Task: estimate the r2SCAN+rVV10 result for one HCl molecule on free-standing monolayer H-phase MoS<sub>2</sub> with a seven-atom vacancy of one Mo and its six S neighbours (physisorbed configuration) (remark: the molecule can also react with the sheet).
Answer: maximal single-atom displacement in the host sheet 0.01 Å and net spin moment 6 Bohr magnetons